amorphous SiO2 with 4.1 OH/nm², reaction O-H* + HfCpCl3 → O-Hf(C5H5)Cl2* + HCl (HfCpCl3 = trichloro(cyclopentadienyl)hafnium) at a full inhibitor layer of acetic acid (bound by AcOH + OH* → C2H3O2* + H2O; 3.4 per nm²), 1.45 nm² cell, gas at 10 Pa; transition-state theory on optB88-vdW//r²SCAN+rVV10 (remark: not checked against measurements; an unconfirmed saddle; one patch of a glass that a learned potential made; the slab has a lower form; with estimated vibrations); lg(k/s⁻¹) for the reaction starting from the adsorbed state, 250 °C -1.3
Si(100)-2×1:H, with a single H on every dimer atom, reaction Si-H* + MoCl5 → Si-MoCl4* + HCl at a full inhibitor layer of butylphosphonic acid (bound by BuPO3H2 + H* → PC4H10O3* + H2; 5.1 per nm²), 1.18 nm² cell, gas at 10 Pa; transition-state theory on rev-vdW-DF2//r²SCAN+rVV10 (remark: not checked against measurements; a surface atom is drawn up, over an unknown barrier; from a constrained structure, not a true saddle; its electronic state is in doubt; other bonds change too; with estimated vibrations); lg(k/s⁻¹) for the reaction starting from the adsorbed state, 400 °C -17.6
a-Si3N4 with an areal density of 4.3 per nm² for NH2 and 4.3 per nm² for NH, reaction [C2H3O2]* + HfCpCl3 → Cl* + [C2H3O2]Hf(C5H5)Cl2 (HfCpCl3 = trichloro(cyclopentadienyl)hafnium) at a full inhibitor layer of acetic acid (bound by AcOH + NH2* → C2H3O2* + NH3; 4.3 per nm²), less one molecule per cell,, 1.16 nm² cell, gas at 10 Pa; transition-state theory on ωB97M-V//r²SCAN+rVV10 (remark: not checked against measurements; its edge-sharing tetrahedra may be unusually reactive; one patch of a glass that a learned potential made; the slab has a lower form; with estimated vibrations); lg(k/s⁻¹) for the reaction starting from the adsorbed state, 250 °C -7.1
clean W(110), reaction AlMe2(OiPr) → AlC4H10O* + CH3* (AlMe2(OiPr) = isopropoxodimethylaluminium) at a full inhibitor layer of acetic acid (bound by AcOH → C2H3O2* + ½ H2; 7.4 per nm²), 1.48 nm² cell, gas at 10 Pa; transition-state theory on optB88-vdW//r²SCAN+rVV10 (remark: not checked against measurements; from a constrained structure, not a true saddle; with estimated vibrations); lg(k/s⁻¹) for the reaction starting from the adsorbed state, 250 °C -63.1
clean Ru(0001), reaction Hf(OtBu)4 → Hf(OtBu)3* + OtBu* (Hf(OtBu)4 = tetrakis(tert-butoxo)hafnium) at a full inhibitor layer of aniline (bound by aniline → C6H6N* + ½ H2; 1.9 per nm²), 1.57 nm² cell, gas at 10 Pa; transition-state theory on optB88-vdW//r²SCAN+rVV10 (remark: not checked against measurements; with estimated vibrations); lg(k/s⁻¹) for the reaction starting from the adsorbed state, 250 °C 4.4
amorphous HfO2 with 6.7 OH/nm², reaction HfCp(NMe2)3 → HfCp(NMe2)3* (between the inhibitors; HfCp(NMe2)3 = (cyclopentadienyl)tris(dimethylamido)hafnium) at a full inhibitor layer of 1,3-dimethylimidazol-2-ylidene (bound by IMe + H* → C5H9N2*; 0.8 per nm²), 1.19 nm² cell, gas at 10 Pa; transition-state theory on HSE06-D3(BJ)//r²SCAN+rVV10 (remark: not checked against measurements; from a constrained structure, not a true saddle; one patch of a glass that a learned potential made; the top may be a constrained point on the way into the layer; with estimated vibrations); lg(k/s⁻¹) for the reaction starting from the adsorbed state, 250 °C 8.9
amorphous Al2O3 with 7.2 OH per nm², carrying the product of O-H* + Ru(PhEt)(Et-chd) → O-Ru(PhEt)(Et-chd·H)*, reaction Ru(PhEt)(Et-chd·H)* + H2 → RuH(PhEt)(Et-chd·H)* + H* (with that H on an atom that held the fragment), 1.11 nm² cell, gas at 10 Pa; transition-state theory on HSE06-D3(BJ)//r²SCAN+rVV10 (remark: not checked against measurements; a lower path may exist; one patch of a glass that a learned potential made; the adsorbed and transition states count from slightly different forms of the surface; the reference surface relaxed to a lower form; the slab has a lower form; the surface rearranged as it relaxed; with estimated vibrations); lg(k/s⁻¹) for the reaction starting from the adsorbed state, 250 °C 4.0
clean Mo(110), reaction MoO2Cl2 → MoO2Cl* + Cl* at a full inhibitor layer of HCOOH (bound by HCOOH → CHO2* + ½ H2; 7.2 per nm²), 1.54 nm² cell, gas at 10 Pa; transition-state theory on optB88-vdW//r²SCAN+rVV10 (remark: not checked against measurements; the adsorbed precursor is ionized, so this holds only at about one per cell; the top may be a constrained point on the way into the layer; with estimated vibrations); lg(k/s⁻¹) for the reaction starting from the adsorbed state, 400 °C -0.3
Cu2O(100) with 5.6 bridging OH per 100 Å² (model for the native oxide on copper), reaction Zr(NMe2)4 → Zr(NMe2)3* + NMe2* (with further changes of bonds; Zr(NMe2)4 = tetrakis(dimethylamido)zirconium), 1.43 nm² cell, gas at 10 Pa; transition-state theory on rev-vdW-DF2//r²SCAN+rVV10 (remark: this method missed its lab check on sticking probabilities; crowded by its periodic images; includes a rearrangement of the surface; the saddle may be that of another motion; with estimated vibrations); lg(k/s⁻¹) for the reaction starting from the adsorbed state, 250 °C 7.4
clean Cu(111), reaction [C8H17S]* + Hf(NMe2)4 → NMe2* + [C8H17S]Hf(NMe2)3 (Hf(NMe2)4 = tetrakis(dimethylamido)hafnium) at a full inhibitor layer of 1-octanethiol (bound by OctSH → C8H17S* + ½ H2; 6.1 per nm²), 1.48 nm² cell, gas at 10 Pa; transition-state theory on rev-vdW-DF2//r²SCAN+rVV10 (remark: not checked against measurements; a surface atom is drawn up, over an unknown barrier; an inhibitor lifts off the surface, over an unknown barrier; from a constrained structure, not a true saddle; with estimated vibrations); lg(k/s⁻¹) for the reaction starting from the adsorbed state, 250 °C -27.4
AlN(0001), with NH2 on three in four of the top Al atoms and NH3 on the rest, reaction N-H* + Mo(cht)(CO)3 → N-Mo(CO)3(cht·H)* (Mo(cht)(CO)3 = tricarbonyl(cycloheptatriene)molybdenum), 1.00 nm² cell, gas at 10 Pa; transition-state theory on optB88-vdW//r²SCAN+rVV10 (remark: r2SCAN+rVV10 missed its lab check on sticking probabilities; the polar slab has an unscreened field; with estimated vibrations); lg(k/s⁻¹) for the reaction starting from the adsorbed state, 250 °C -11.4
bare TiN(100), reaction [C5H7O2]* + MoCp2H2 → H* + [C5H7O2]MoH(C5H5)2* (MoCp2H2 = bis(cyclopentadienyl)dihydridomolybdenum) at a full inhibitor layer of acetylacetone (enol) (bound by Hacac → C5H7O2* + ½ H2; 3.4 per nm²), 1.78 nm² cell, gas at 10 Pa; transition-state theory on rev-vdW-DF2//r²SCAN+rVV10 (remark: not checked against measurements; a structure isn't fully relaxed; from a constrained structure, not a true saddle; with estimated vibrations); lg(k/s⁻¹) for the reaction starting from the adsorbed state, 250 °C -46.8
Si0.5Ge0.5(100)-(2×1) slab with one Cl adsorbed on each atom of the surface dimers, reaction SiHCl3 → SiHCl2* + Cl* (opening one of the surface's Si-Ge bonds), 1.22 nm² cell, gas at 10 Pa; transition-state theory on optB88-vdW//r²SCAN+rVV10 (remark: r2SCAN+rVV10 missed its lab check on sticking probabilities; a lower path may exist; one random arrangement of the alloy; with estimated vibrations); lg(k/s⁻¹) for the reaction starting from the adsorbed state, 250 °C -12.8
m-ZrO2(-111) hydroxylated with 4.5 bridging OH nm⁻², reaction O-H* + Hf(NMe2)4 → O-Hf(NMe2)3* + HNMe2 (Hf(NMe2)4 = tetrakis(dimethylamido)hafnium) at a full inhibitor layer of bis(dimethylamino)dimethylsilane (bound by SiMe2(NMe2)2 + H* → SiC4H12N* + C2H7N; 2.3 per nm²), 1.33 nm² cell, gas at 10 Pa; transition-state theory on HSE06-D3(BJ)//r²SCAN+rVV10 (remark: not checked against measurements; from a constrained structure, not a true saddle; the reference layer relaxed to a lower form; with estimated vibrations); lg(k/s⁻¹) for the reaction starting from the adsorbed state, 250 °C -44.2